Calculated properties

Compound & Space group & Method & v_t (polycrystal) [km/s] & Debye characteristic temperature from elastic data [K] \\
\hline
orthorhombic Sc₉Ni₂Pd & Immm & PET-OMat-S (machine-learned potential) & 2.759 & 334.6 \\
monoclinic Na₂In₃Br₄Cl & C2/m & PET-MAD-S 1.6 (machine-learned potential) & 1.391 & 146.9 \\
Y2LuCd3 & P-3m1 & PET-OMat-S (machine-learned potential) & 1.917 & 215.4 \\
FeGa2Al6 & P-62m & PBEsol & 3.338 & 444.9 \\
monoclinic Mg₂Hg₂S₂SeTe & Cm & PBEsol & 1.590 & 177.8 \\
tetragonal Zr₈AlIn & P4/m & MACE-MPA-0 (machine-learned potential) & 2.326 & 277.6 \\
orthorhombic LaNiB₂ & Amm2 & r²SCAN & 2.936 & 392.5 \\
orthorhombic VWIrAu & Pmmm & HSE06 & 2.951 & 399.7 \\